- the gas-phase dissociative ionization e⁻ + InH(OMe)2 → In(OMe)2 + H⁺ + 2 e⁻: CCSD(T)//ωB97X-D3(BJ) (remark: not checked against measurements) thermochemical reaction threshold ΔE(0 K) 16.52 eV
- electron-attachment-induced cleavage of vapor-phase VOCl into neutral VO and the atomic chlorine anion: r2SCAN-D4//ωB97X-D3(BJ) (remark: not checked against measurements) thermochemical reaction threshold ΔE(0 K) 0.70 eV
- process NbOBr2(g) + e⁻ → NbOBr(g) + Br⁺(g) + 2e⁻: PBE0-D3(BJ)//ωB97X-D3(BJ) (remark: not checked against measurements) thermochemical reaction threshold ΔE(0 K) 15.88 eV
- dissociative electron capture by Re(OH)3 in the gas phase giving Re(OH)2 + OH⁻: CCSD(T)//ωB97X-D3(BJ) (remark: not checked against measurements; includes a large, rough spin-orbit shift; a ground state's spin is unsure) thermochemical reaction threshold ΔE(0 K) 2.25 eV
- gas-phase dissociative electron attachment e⁻ + ZrCl3(NEtMe) → ZrCl2(NEtMe)⁻ + Cl: PBE0-D3(BJ)//ωB97X-D3(BJ) (remark: not checked against measurements) thermochemical reaction threshold ΔE(0 K) 4.32 eV
- the gas-phase dissociative ionization e⁻ + HfI(NMe2)3 → Hf(NMe2)3⁺ + I + 2 e⁻: ωB97M-V//ωB97X-D3(BJ) (remark: not checked against measurements) thermochemical reaction threshold ΔE(0 K) 9.48 eV
- the gas-phase dissociative ionization e⁻ + (SiMe2OMe)2O → CH3Si(O)(CH3)OCH3 + SiMe2(OMe)⁺ + 2 e⁻, parent molecule: 1,3-dimethoxytetramethyldisiloxane: B2GP-PLYP-D3(BJ)//ωB97X-D3(BJ) (remark: not checked against measurements) thermochemical reaction threshold ΔE(0 K) 12.02 eV
- the gas-phase dissociative ionization e⁻ + Ti(O)H → TiH + O⁺ + 2 e⁻: CCSD(T)//ωB97X-D3(BJ) (remark: not checked against measurements; a large triples correction) thermochemical reaction threshold ΔE(0 K) 20.76 eV
- the gas-phase ion-pair formation e⁻ + TaCl5(C2H4) → TaCl4(C2H4)⁺ + Cl⁻ + e⁻: r2SCAN-D4//ωB97X-D3(BJ) (remark: not checked against measurements) thermochemical reaction threshold ΔE(0 K) 7.02 eV
- ion-pair production in the gas phase (e + TiF(OH) → Ti(OH)⁺ + F⁻ + e): ωB97M-V//ωB97X-D3(BJ) (remark: not checked against measurements) thermochemical reaction threshold ΔE(0 K) 9.58 eV
- the gas-phase dissociative electron attachment e⁻ + C3F3 → CF2C⁻ + CF, parent molecule: trifluoropropargyl radical: CCSD(T)//ωB97X-D3(BJ) (remark: not checked against measurements) thermochemical reaction threshold ΔE(0 K) 2.90 eV
- gas-phase ion-pair formation e⁻ + SiH2(NMe3) → SiH(NMe3)⁺ + H⁻ + e⁻: B2GP-PLYP-D3(BJ)//ωB97X-D3(BJ) (remark: not checked against measurements) thermochemical reaction threshold ΔE(0 K) 8.59 eV
- dissociative electron capture by WO2(OH)2 in the gas phase giving WO2(OH) + OH⁻: CCSD(T)//ωB97X-D3(BJ) (remark: not checked against measurements) thermochemical reaction threshold ΔE(0 K) 3.31 eV
- gas-phase dissociative electron attachment e⁻ + Mo(EtCp)(CO)2 → Mo(CO)2 + EtCp⁻: r2SCAN-D4//ωB97X-D3(BJ) (remark: not checked against measurements; a ground state's spin is unsure) thermochemical reaction threshold ΔE(0 K) 2.62 eV
- reaction PHBr2(g) + e⁻ → PHBr⁺(g) + Br(g) + 2e⁻: B2GP-PLYP-D3(BJ)//ωB97X-D3(BJ) (remark: not checked against measurements) thermochemical reaction threshold ΔE(0 K) 11.52 eV
- process BF(NH3)(g) + e⁻ → B(NH3)(g) + F⁺(g) + 2e⁻: B2GP-PLYP-D3(BJ)//ωB97X-D3(BJ) (remark: not checked against measurements) thermochemical reaction threshold ΔE(0 K) 24.61 eV
- gas-phase ion-pair formation e⁻ + GeMe3(NEtMe) → GeMe3⁻ + NEtMe⁺ (rearranged) + e⁻: B2GP-PLYP-D3(BJ)//ωB97X-D3(BJ) (remark: not checked against measurements) thermochemical reaction threshold ΔE(0 K) 7.26 eV
- gas-phase AlH⁺ production via e⁻ + AlH(NH3) → AlH⁺ + NH3 + 2e⁻: CCSD(T)//ωB97X-D3(BJ) (remark: not checked against measurements) thermochemical reaction threshold ΔE(0 K) 8.80 eV
- gas-phase ion-pair formation e⁻ + ZrEtCl2 → ZrEtCl⁺ + Cl⁻ + e⁻: ωB97M-V//ωB97X-D3(BJ) (remark: not checked against measurements) thermochemical reaction threshold ΔE(0 K) 8.09 eV
- ion-pair production in the gas phase (e + Rh(O)H → RhH⁺ + O⁻ + e): B2GP-PLYP-D3(BJ)//ωB97X-D3(BJ) (remark: not checked against measurements) thermochemical reaction threshold ΔE(0 K) 11.08 eV
- gas-phase ion-pair formation e⁻ + InMe(dmae) → In(dmae)⁺ + CH3⁻ + e⁻, dmae: 2-dimethylaminoethoxo: r2SCAN-D4//ωB97X-D3(BJ) (remark: not checked against measurements) thermochemical reaction threshold ΔE(0 K) 8.25 eV
- the gas-phase ion-pair formation e⁻ + FeCl3 → FeCl2⁺ + Cl⁻ + e⁻: PBE0-D3(BJ)//ωB97X-D3(BJ) (remark: not checked against measurements) thermochemical reaction threshold ΔE(0 K) 8.93 eV
- gas-phase dissociative electron attachment e⁻ + CoCl2(NCMe) → CoCl(NCMe)⁻ (rearranged) + Cl, NCMe: acetonitrile: PBE0-D3(BJ)//ωB97X-D3(BJ) (remark: not checked against measurements; a ground state's spin is unsure) thermochemical reaction threshold ΔE(0 K) 2.66 eV
- gas-phase dissociative electron attachment e⁻ + BCl3(NMe3) → BCl2(NMe3) + Cl⁻: r2SCAN-D4//ωB97X-D3(BJ) (remark: not checked against measurements) thermochemical reaction threshold ΔE(0 K) 1.18 eV
- the gas-phase dissociative ionization e⁻ + GeH3(SMe) → GeH2(SMe) + H⁺ + 2 e⁻: ωB97M-V//ωB97X-D3(BJ) (remark: not checked against measurements) thermochemical reaction threshold ΔE(0 K) 16.85 eV
- gas-phase dissociative ionization e⁻ + InMe(OtBu) → In(OtBu)⁺ + CH3 + 2 e⁻: PBE0-D3(BJ)//ωB97X-D3(BJ) (remark: not checked against measurements) thermochemical reaction threshold ΔE(0 K) 8.69 eV
- electron-attachment-induced cleavage of vapor-phase TiCl3(NH3) into neutral TiCl2(NH3) and the atomic chlorine anion: r2SCAN-D4//ωB97X-D3(BJ) (remark: not checked against measurements) thermochemical reaction threshold ΔE(0 K) 1.03 eV
- reaction CHClBrI(g) + e⁻ → CHClI⁺(g) + Br(g) + 2e⁻: PBE0-D3(BJ)//ωB97X-D3(BJ) thermochemical reaction threshold ΔE(0 K) 10.48 eV
- the gas-phase dissociative electron attachment e⁻ + Si(SiH3)Cl3 → Si(SiH3)Cl2⁻ + Cl: PBE0-D3(BJ)//ωB97X-D3(BJ) (remark: not checked against measurements) thermochemical reaction threshold ΔE(0 K) 2.14 eV
- gas-phase dissociative ionization e⁻ + Ru(acac)(cod) → Ru(acac)⁺ + cod + 2 e⁻, acac: acetylacetonato, cod: 1,5-cyclooctadiene: PBE0-D3(BJ)//ωB97X-D3(BJ) (remark: not checked against measurements) thermochemical reaction threshold ΔE(0 K) 10.35 eV
- gas-phase dissociative ionization e⁻ + BMe2(NH2) → BMe(NH2)⁺ + CH3 + 2 e⁻: B2GP-PLYP-D3(BJ)//ωB97X-D3(BJ) (remark: not checked against measurements) thermochemical reaction threshold ΔE(0 K) 10.39 eV
- gas-phase ion-pair formation e⁻ + Rh(EtCp)(C2H4)2 → Rh(EtCp)(C2H4)⁻ + C2H4⁺ + e⁻: PBE0-D3(BJ)//ωB97X-D3(BJ) (remark: not checked against measurements) thermochemical reaction threshold ΔE(0 K) 10.96 eV